DFT results

HSE06@PBE gives lutetium fluoride (P$\bar{3}$c1, trigonal) (+3.6% uniaxial strain along [0001]) a calculated direct band gap of 10.63 eV.
When HgS (α, P3121) is measured, the formation enthalpy is -58 kJ/mol. rev-vdW-DF2 gives rock-salt mercury sulfide (started as R3m) a formation energy from the elements of -0.09 eV/atom.